free-standing (001) slab of monoclinic (P21/c) ZrO2 with 6 cation layers, (2×1) surface supercell, unpassivated, 2 Gd_Zr + 1 V_O per 54 Å², dopants in the top cation layer
functional: one-shot HSE06 on r2SCAN+rVV10 orbitals and geometries
remark: not checked against measurements; the k-mesh can miss a band edge; 4f levels left out
vacuum level on the side nearer the dopants minus the valence band edge energy: 7.38 eV
VBM depth below the far-side vacuum level: 8.60 eV
depth of the conduction band minimum below the vacuum level of the face near the dopants: 2.37 eV
E_vac − E_CBM at the far surface: 3.59 eV
calculated band gap Eg (counting any surface states): 5.01 eV

dissociation of adsorbed IrCl(CO)3 to adsorbed IrCl(CO)2 and CO on the Ir(111) surface with C2H5 preadsorbed at a coverage of 3.9 nm⁻², A = 1.03 nm²
functional: rev-vdW-DF2
remark: the layer rearranges into a higher form than its reference, and a lower one may exist
length of the breaking Ir-C bond in the transition state: 2.69 angstrom
magnitude of the imaginary frequency at the transition state in the rigid-slab approximation: 127 1/cm
transition-state net Bader charge of the adsorbate: -0.65 e
ΔZPE‡ (forward): -0.02 eV

4H-SiC, C_i–Mg_Si center, 4H polytype, charge +1, Cs symmetry, atom: the defect's C, with 3 C and 1 Mg as neighbours
functional: r²SCAN
largest principal self-force constant with all other atoms frozen: 32.4 eV/Å²
middle eigenvalue of the on-site force-constant matrix with all other atoms held fixed: 18.5 eV/Å²
on-site IFC (softest axis, other atoms fixed): 13.3 eV/Å²

hydroxylated α-Al2O3(0001) surface with 15.3 bridging OH groups per nm², band of the Al-O stretch of OH bonded to two Al (mixed with the bend of OH bonded to two Al; 2 modes per cell) at the reacting site after the step Ru(dmbd)(CO)3 → Ru(dmbd)(CO)2* + CO (dmbd = 2,3-dimethylbutadiene), simulation cell of 1.4 nm²
functional: r2SCAN+rVV10
remark: the product may have lower forms; less sure, as it couples to atoms that were held
relative contribution of the named vibration to the band: 57 %

baddeleyite-type HfO2, Zr_Hf–Al_Hf center, in the q = -1 charge state
functional: r²SCAN
remark: such values missed their lab check
ΔEB(O 1s) w.r.t. perfect bulk (initial-state approx., 1 atom, 3.1 Å from defect center): -0.48 eV
ΔEB(O 1s) w.r.t. perfect bulk (initial-state approx., 1 atom, 3.2 Å from defect center): -0.88 eV
ΔEB(O 1s) w.r.t. perfect bulk (initial-state approx., 1 atom, 3.5 Å from defect center): -0.46 eV
ΔEB(O 1s) w.r.t. perfect bulk (initial-state approx., 1 atom, 3.8 Å from defect center): -0.18 eV
ΔEB(O 1s) w.r.t. perfect bulk (initial-state approx., 1 atom, 3.9 Å from defect center): -0.34 eV
ΔEB(O 1s) w.r.t. perfect bulk (initial-state approx., 1 atom, 4.1 Å from defect center): -0.22 eV

monoclinic ZrO2, Ag_Zr, charge +1, atom: O with 3 Zr at 2.07 to 2.14 Å, 2.8 Å from the defect
functional: r2SCAN ΔSCF
remark: such values missed their lab check; metastable, as the same atoms form a lower defect; the ground state's spin is unsure
O 1s BE shift referenced to the same crystallographic site in the pristine host: -0.47 eV
O 1s core-level binding energy shift relative to the average over O sites in the perfect crystal: -0.25 eV
initial-state component of the oxygen 1s XPS chemical shift, referenced to the same crystallographic site in the defect-free host: -0.41 eV
final-state contribution to the O 1s core-level shift relative to the same site in the perfect crystal: -0.06 eV

(101) surface of α-cristobalite SiO2 with 4.9 Q³ silanols/nm², band of the bend of OH bonded to Si (mixed with the antisymmetric Si-O stretch of O bonded to two Si; the higher in wavenumber of 2 such; one mode per cell) at the reacting site after the step O-SiMe3* + SiH(NMe2)3 → O-SiH(NMe2)2* + SiMe3(NMe2) (earlier: SiMe3(NMe2) binds at O-H and loses NMe2 as HNMe2), simulation cell of 1.6 nm²
functional: r2SCAN+rVV10
remark: the product may have lower forms
relative contribution of the named vibration to the band: 39 %

molybdenum carbide (MoC) in P-6m2, No. 187, Ta_Mo
functional: r²SCAN
QTAIM atomic charge q(Ta): 1.82 e
Ta site moment, m(Ta): 0 μB
defect relaxation volume: 2.1 Å^3
shortest Ta-C interatomic distance: 2.22 angstrom
shortest Ta-Mo interatomic distance: 2.82 angstrom

InGaZnO4 (amorphous, surface OH: 6.9 nm⁻²), band of the O-H stretch of OH bonded to Ga (one mode per cell) at the reacting site after the step O-AlCl2* + H2O → O-AlCl(OH)* + HCl (earlier: AlCl3 monomer binds at O-H and loses Cl as HCl), simulation cell of 1.2 nm²
functional: PBEsol
remark: not checked against measurements; one small patch, and a learned potential made the glass; the product may have lower forms; rough, from few k-points
IR intensity per cell summed over both in-plane directions: 7.7 km/mol

an α-In2Se3-type monolayer of In2SSe2 (S-In-Se-In-Se from the bottom), the polar form is the one with its fourfold metal below, in the reversed form with its fourfold metal above, on the polar form's lattice
functional: HSE06 on r2SCAN+rVV10 geometries
remark: not checked against measurements
calculated band gap Eg: 1.82 eV

five-coordinate site of GaF3(01-12), reaction Ga* + 3 F* + iPrOH(g) → Ga vacancy + GaF2(OiPr)(g) + HF(g) at a top Ga atom (originally bonded to 5 F), cell area 2.01 nm²
functional: r2SCAN+rVV10
remark: this method missed its lab check on which materials etch
overall reaction energy per removed atom: 4.87 eV

gas-phase proton-transfer reaction SiHCl2NH2 + NH3 → SiHCl(NH2)2 + HCl
functional: ωB97X-D3(BJ)
ΔrS(298 K, 1 bar): -9.0 J/(mol K)
vibrational zero-point term in ΔrH: -6.8 kJ mol⁻¹

α-GaN, B_Ga–As_N center, charge +1, Cs symmetry, local vibrational mode: the 6th highest of 7, in a phonon gap
functional: r²SCAN
fractional contribution to the kinetic energy of the mode from one nitrogen atom located 1.57 Å from the defect boron: 0.24
fractional contribution to the mode's kinetic energy from the larger contributor of 2 nitrogen atoms 1.58 Å from the defect's boron: 0.24
fractional contribution of the defect's boron atom to the kinetic energy of the mode: 0.23
fraction of the mode's kinetic energy on an N atom 1.58 Å from the defect's B (smaller fraction of 2 such atoms): 0.04
vibration angle of the defect's B atom with respect to the c-axis: 85 °

cubic Y2O3 in Ia-3, No. 206, vanadium on the Y site, most favourable atomic arrangement for each defect charge
functional: HSE06
remark: not checked against measurements
Ω_rel for q = -1 with EF at the valence-band maximum: -4.7 Å^3
V_rel (q = -1, EF = CBM): -9.4 Å^3

Au-Al compound AuAl2 in Fm-3m, No. 225, freestanding nanowire (growth direction [110], diameter 0.47 nm), 4 atoms/cell, cell formula Al3Au
functional: RPBE on rescaled r2SCAN geometries
remark: partly reconstructed from the ideal cut
Fermi-level DOS per atom: 0.492 states/(eV atom)

isolated Bi adatom at a close-packed step edge of Mo(110)
functional: transition-state theory on RPBE with r2SCAN+rVV10's prefactor
remark: the same calculation in r2SCAN+rVV10 missed its lab check on barriers; the prefactor is assumed, and may be tenfold off
interlayer mass-transport rate per path, exchange mechanism, downward, at 25 °C: 3e-05 s⁻¹
interlayer mass-transport rate per path, exchange mechanism, downward, at 100 °C: 0.068 s⁻¹
interlayer mass-transport rate per path, exchange mechanism, downward, at 250 °C: 440 s⁻¹
interlayer mass-transport rate per path, exchange mechanism, downward, at 400 °C: 57000 s⁻¹

a bilayer of α-In2Se3-type In2Te3 (fourfold side up) on α-In2Se3-type In2Te3 (fourfold side down) in AbBcA BaCcB stacking, sites lettered from the bottom, anions in capitals
functional: optB86b-vdW
remark: not checked against measurements; a layer's own planes slip at some shifts, so it may keep its form only by symmetry; sensitive to the choice of valence shells
vdW gap d_vdW (atomic plane to atomic plane): 2.990 angstrom

H/Ge(001)-(2×1), H-covered everywhere but the reaction site, reaction SnH3* + H* → SnH2* + H2(g) (elimination from an adsorbed fragment; the group's H leaves with the other site's H) at the two atoms of one dimer (Ge-SnH3 and Ge-H), surface supercell of 2.56 nm²
functional: rev-vdW-DF2//r2SCAN+rVV10
remark: not checked against measurements
reaction energy to the separated products at the best site found: 0.68 eV

B substituted at the Zr position in non-crystalline Ru50Zr50, avg. over sites
functional: r²SCAN
remark: not checked against measurements; a learned potential made the glass; only 1 site gave a value; sites were chosen for an easy hop of the host's atom
Em into a neighbouring V_Zr: 0.42 eV

adsorbate-free Ta(110) surface, ordered monolayer of the sulfonic acid C6H6O3S (R-SO3H → RSO3* + ½ H2, R = phenyl), Γ = 5.21 molecules nm⁻², 2/cell
functional: rev-vdW-DF2
remark: this kind of calculation missed its lab check; such tilts were far too large; a packing with broken molecules is lower, so the layer may not last
average cant angle of the tails, measured from the surface normal: 12 °

gaseous FeOCl, name: chlorooxoiron
functional: binary-encounter-Bethe (BEB) theory on G0W0 levels//ωB97X-D3(BJ)
remark: not checked against measurements; a ground state's spin is unsure
⟨σ_ion v⟩ for Maxwellian electrons at kT_e = 2 eV: 1.3e-16 m³/s
⟨σ_ion v⟩ for Maxwellian electrons at kT_e = 3 eV: 1.3e-15 m³/s
⟨σ_ion v⟩ for Maxwellian electrons at kT_e = 5 eV: 9.5e-15 m³/s
⟨σ_ion v⟩ for Maxwellian electrons at kT_e = 10 eV: 5.2e-14 m³/s

sphalerite-type CdTe, Re_Cd, μ_tot(q = +1) = 4 μB, μ_tot(q = 0) = 5 μB, q = +1 in a metastable atomic configuration
functional: HSE06
transition level ε(+/0) measured from the VBM: 0.61 eV
transition level ε(+/0) measured down from the CBM: 0.90 eV

6-cation-layer (10-11) free-standing slab of La2O3 in the hexagonal P-3m1 phase, 3 HF adsorbed per side per 55 Å², (2×1) surface unit cell, indices of the 3.9 × 3.9 × 6.1 Å bulk cell
functional: PBEsol on r2SCAN+rVV10 geometries
remark: not checked against measurements; sensitive to the arrangement of H
absolute electrostatic potential energy difference between the vacuum regions on either side of the slab: 0.01 eV

substitutional magnesium impurity at the Σ5 (310)[001] symmetric tilt grain boundary in face-centered cubic copper, GB coverage of one Mg atom per 0.20 nm², uniaxial strain along the GB normal at 0 K with no lateral strain, 40-site bicrystal supercell, shortest dimension 3.6 Å, 12 Å between GBs, zero strain at the solute-free bicrystal length, positive in tension
functional: PBEsol
axial stress at an applied strain of 18%: 16.2 GPa
axial stress at an applied strain of 18.75%: 16.2 GPa
axial stress at an applied strain of 19.5%: 16.2 GPa